We ran r2SCAN+rVV10 on In2Sn2S5 [Pmc21] and found that its density is 4.89 g/cm³, its energy above competing phases is 9 meV/atom and its cohesive energy is 3.72 eV/atom.
When Mn₆CrO₇ [C2/m, no. 12] is calculated with r2SCAN+U, the net moment is 0.00 μB/atom.
When Ni₇Fe₂₂O₄₀ [P1̄, no. 2] is calculated with r2SCAN+U, the net moment is 0.35 μB/atom.
When AuSbS₃ [P1̄, no. 2] is calculated with r2SCAN+rVV10, the volume is 22.6 Å³/atom.
We ran r²SCAN on ZrMnAu₂ [P4/nmm, no. 129] and found that its calculated band gap is 0.00 eV.
We ran r²SCAN on Ni3AlSn [P2/m] and found that its energy of formation is -0.37 eV/atom.
When Li₂V₃O₅ [P4₂/m, no. 84] is calculated with HSE06, the largest atomic moment is 1.70 μB and the magnetisation is 0.00 T.
When FeGa₂S₅ [P2/c, no. 13] is calculated with r2SCAN+rVV10, the energy of formation is -0.53 eV/atom.
We ran r2SCAN+U on CrV₃O₇ [P1̄, no. 2] and found that its density is 4.76 g/cm³ and its energy above competing phases is 2 meV/atom.
When Fe4Rh3Ir9 [Pm-3m] is calculated with r²SCAN, the shear modulus is 157 GPa and the Young's modulus is 398 GPa.
We ran r²SCAN on Mg2ZnO3 [Imm2] and found that its energy of formation is -2.43 eV/atom.
When the (0001) surface of MnCr6VTe12 [P312] is calculated with r²SCAN, the work function is 4.53 eV.
We ran r2SCAN+rVV10 on antifluorite Cu₂Te and found that its volume is 18.8 Å³/atom.
We ran HSE06+TS (on r2SCAN+rVV10's structures, with its gain from restacking) on ZnS2 [P63/mmc] (scheme: MBD-FI, parts: layers) and found that its exfoliation energy in HSE06+TS is 23.1 meV/Å².
We ran r2SCAN+U on ZnCrF₄ [P2₁/c, no. 14] (remark: the magnetic order is undecided) and found that its net moment is 0.67 μB/atom.
When IrSiO₄ [C2, no. 5] is calculated with r²SCAN, the net moment is 0.00 μB/atom.